Be4Fe5OsSi6(201) (P4/mmm), treated as non-magnetic | PBEsol | specific surface energy 2.3 J m⁻²
O12STi5(100) (P-1) | r2SCAN | specific surface energy 0.0 J m⁻²
BaGe3Zn(100) (I4mm) | r2SCAN | specific surface energy 0.5 J m⁻²
B2CrInO6(01-12) (R-3) | r²SCAN+U | specific surface energy 1.2 J m⁻²
B2Mo2Ta5W2(010) (Cmmm) | r2SCAN | specific surface energy 3.9 J m⁻²
O2Si(001) (C2) | r2SCAN | specific surface energy 0.9 J m⁻² [experimental value: O2Si (phase not stated): mean surface energy = 0.3 J/m²]
Rb3As4OBr2Cl4F7 (P1), (101) surface | r2SCAN | specific surface energy 0.1 J m⁻²
Se4Sn2Zr(101) (C2/m) | r²SCAN+rVV10 | specific surface energy 0.2 J m⁻²
Rb2KBi3O9 (P4/mmm), (100) surface | r2SCAN | specific surface energy 0.7 J m⁻²
Ba2LaAg5Se6 (C2/m), (31-1) surface | r²SCAN+rVV10 | specific surface energy 0.6 J m⁻²
CSi(100) (Pnnm) | r2SCAN | specific surface energy 3.2 J m⁻² [experimental value: CSi (hexagonal, P63mc): mean surface energy = 3 J/m²]
AsBiSSe2(11-20) (R3m) | r²SCAN+rVV10 | specific surface energy 0.4 J m⁻²
Al3Dy3Ge2Ni(10-10) (P-62m), treated as non-magnetic | r2SCAN | specific surface energy 1.2 J m⁻²
Ag9Ba(20-1) (C2/m) | PBEsol | specific surface energy 0.8 J m⁻²
Al2O3(110) (Cmc2_1) | r2SCAN | specific surface energy 1.2 J m⁻² [experimental value: Al2O3 (phase not stated): mean surface energy = 0.905 J/m² (polycrystal)]
N5Sc2YZr2(010) (C2/m) | r2SCAN | specific surface energy 1.4 J m⁻²
TaZn2(210) (Fd-3m) | r²SCAN+rVV10 | specific surface energy 2.6 J m⁻²
In3S4(201) (C2/m) | r2SCAN | specific surface energy 0.2 J m⁻²
P8Sn3Zn6(101) (P-4m2) | r2SCAN | specific surface energy 0.7 J m⁻²
Al3Li(10-14) (R-3m) | r2SCAN | specific surface energy 0.7 J m⁻²
As2Ba4Pd(11-2) (Cc) | r²SCAN+rVV10 (remark: may be polar) | specific surface energy 0.7 J m⁻²
SSe2Zr2(111) (Fddd) | r2SCAN | specific surface energy 0.6 J m⁻²
YB2C2 (P4/mbm), (102) surface | r2SCAN | specific surface energy 1.9 J m⁻²
Be3MoNiTa(10-11) (R3m), treated as non-magnetic | r2SCAN | specific surface energy 2.9 J m⁻²
AgIn2NaSe4(10-2) (P2/c) | r²SCAN+rVV10 | specific surface energy 0.5 J m⁻²
NiAs-type BiPt(20-21) | r2SCAN | specific surface energy 0.8 J m⁻²
ordered Ta0.5Nb0.5N(10-12) (P-6) | r2SCAN | specific surface energy 2.5 J m⁻²
HfO20Ta6Te(101) (P-4m2) | r2SCAN (remark: may be polar) | specific surface energy 1.3 J m⁻²
HfI2(10-15) (P6_3/mmc) | r²SCAN+rVV10 | specific surface energy 0.2 J m⁻²
B2F7NO(010) (P1) | r²SCAN+rVV10 | specific surface energy 0.2 J m⁻²
Li2S3Sn2(111) (C2/m) | r²SCAN+rVV10 | specific surface energy 0.3 J m⁻²
FeAlN2 (P-4m2), (203) surface | r2SCAN (remark: may be polar) | specific surface energy 2.3 J m⁻²